DFT results

According to r²SCAN shifted to the HSE06 gap, triclinic Ru₂MgNa₃O₆ (P1̄) has a zero-frequency electronic refractive index of 2.72, an ε_∞ of 7.40, a refractive index at 589 nm of 2.12, a double refraction at long wavelengths of 1.362, a 589 nm birefringence of 0.447 and an E_onset (direct absorption, α = 1/μm) of 1.43 eV. At the DFT (r2SCAN) level, tetragonal RhCa₂N₂ (I4/mmm) shows an average partial charge on calcium by Bader partitioning of 1.46 e, an average partial charge on rhodium by Bader partitioning of 0.04 e and an average partial charge on nitrogen by Bader partitioning of -1.48 e. At the DFT (r2SCAN) level, cubic Ti₄Ag₃LaO₁₂ (Im3̄) shows a net magnetic moment μ of 0.10 Bohr magnetons per atom. At the DFT (r2SCAN) level, orthorhombic IrPtMg₂O₈ (Cmmm) shows a normalized volume derivative of the magnetic moment, (V/M)(dM/dV) of 0.29 and a hydrostatic bulk modulus of 152 GPa. According to r²SCAN+rVV10 shifted to the HSE06 gap, monoclinic ZnSr₂SbN (P2₁/m) has a zero-frequency electronic refractive index of 2.82, an ε_∞ of 7.97, a refractive index at 589 nm of 3.43, a double refraction at long wavelengths of 0.425, a 589 nm birefringence of 0.881 and an E_onset (direct absorption, α = 1/μm) of 1.91 eV. At the DFT (r2SCAN) level, hexagonal V₃Ca₅O₁₃ (P6₃/m) shows a d_NN(V–O) of 1.70 angstrom and a d_NN(Ca–O) of 2.32 angstrom. According to r²SCAN+rVV10, triclinic As₂Te₂S (P1̄) has a shear modulus G of 9.2 GPa, a Young's modulus E of 23.8 GPa, a negative ratio of transverse to axial strain of 0.29, a ρ of 4.91 g cm⁻³, a hydrostatic bulk modulus of 17.5 GPa and an A^U of 2.8. According to DFT (r2SCAN), cubic Au₄BaGe₁₂ (Im3̄) has a reflectance at 450 nm of 59 %, a reflectance at 550 nm of 61 %, a reflectance at 633 nm of 62 % and a reflectance at 650 nm of 62 %. At the DFT (r2SCAN) level, tetragonal CuVTi (P4/nmm) shows an imaginary part of the interband dielectric function at 0.5 eV of 60, an imaginary part of the interband dielectric function at 0.75 eV of 35, an imaginary part of the interband dielectric function at 1 eV of 27, an imaginary part of the interband dielectric function at 1.25 eV of 28, an imaginary part of the interband dielectric function at 1.5 eV of 25 and an imaginary part of the interband dielectric function at 2 eV of 28. According to DFT (r2SCAN), monoclinic AuPtSr₅ (P2₁/m) has a strontium 4d density of states at the Fermi energy per eV per strontium atom of 0.71, a platinum 5d density of states at the Fermi energy per eV per platinum atom of 0.091 and a gold 5d density of states at the Fermi energy per eV per gold atom of 0.038. At the DFT (r2SCAN) level, orthorhombic Zn₂NiBa (Cmcm) shows a C11 of 98.8 GPa, a C12 of 28.9 GPa, a C13 of 45.7 GPa, a C22 of 72.2 GPa, a C23 of 28.8 GPa and a C33 of 83.2 GPa. According to DFT (r2SCAN), tetragonal GaHfSc₂C (P4/mmm) has a bulk resistivity times mean free path along the axis where the product is largest of 22.8 ×10⁻¹⁶ Ω m². At the r²SCAN+rVV10 level, BiGa2AlSe6 (C2/c) shows an in-plane m_e* of 0.29 m0, a density-of-states mass of conduction electrons of 0.66 m0, an effective density of states in the conduction band at room temperature of 1.3e+19 cm⁻³, a ΔE to next CB of 0.72 eV, a hole effective mass m_h* of 1.4 m0 and a hole effective mass parallel to the layers of 1.0 m0. At the DFT (r2SCAN) level, tetragonal PdMgAs (P4/nmm) shows a size of the As NMR quadrupolar coupling C_Q of 56.5 MHz and a highest-frequency As NQR line of 28.2 MHz. At the r²SCAN+U level, trigonal IrPtCoO₆ (P3̄1c) shows a bulk modulus K of 145 GPa. At the DFT (r2SCAN) level, orthorhombic IrRuHf₂ (Cmcm) shows a shear modulus G of 67.7 GPa, a Young's modulus E of 183 GPa, a negative ratio of transverse to axial strain of 0.35, a ρ of 15.5 g cm⁻³, a hydrostatic bulk modulus of 207 GPa and an A^U of 1.4. At the DFT (r2SCAN) level, hexagonal Zn₆Y₂Sr (P6/mmm) shows an electric field gradient (EFG) V_zz at yttrium nuclei of -2.93 ×10²¹ V/m², an Y quadrupolar asymmetry parameter η_Q of 0.00, an electric field gradient (EFG) V_zz at zinc nuclei of 7.83 ×10²¹ V/m², a Zn quadrupolar asymmetry parameter η_Q of 0.17, a size of the Zn NMR quadrupolar coupling C_Q of 23.1 MHz and a highest-frequency Zn NQR line of 6.89 MHz. At the DFT (r2SCAN) level, LaRuGa (P4/nmm) shows a DOS at the Fermi level of 0.36 per eV per atom. According to DFT (r2SCAN), tetragonal Al₂AuPt (P4mm) has a DOS at the Fermi level of 0.26 per eV per atom. According to DFT (r2SCAN), monoclinic Mg₅CaNaKSi₈O₂₂F₂ (C2) has an electric field gradient (EFG) V_zz at potassium nuclei of -3.31 ×10²¹ V/m², a K quadrupolar asymmetry parameter η_Q of 0.78, a size of the K NMR quadrupolar coupling C_Q of 4.82 MHz, a highest-frequency K NQR line of 2.64 MHz, an electric field gradient (EFG) V_zz at sodium nuclei of -1.01 ×10²¹ V/m² and a Na quadrupolar asymmetry parameter η_Q of 0.92. At the DFT (r2SCAN) level, orthorhombic In₂Y (Imma) shows a bulk resistivity times mean free path along the axis where the product is largest of 20.4 ×10⁻¹⁶ Ω m². At the r²SCAN+U level, cubic ReNiBa₂O₆ (Fm3̄m) shows a mean atomic volume of 13.1 Å³/atom. At the r²SCAN+rVV10 level, monoclinic RhBa₆P₂I₃ (C2/m) shows a per-atom electron population of the occupied I(5p) states of 5.7 and an occupied I 5p band center relative to the valence band maximum of -3.37 eV. At the hybrid DFT (HSE06) level, monoclinic CoTlCsBr₄ (P2₁/m) shows a calculated smallest direct gap of 3.71 eV and a calculated E_g^SOC of 3.60 eV.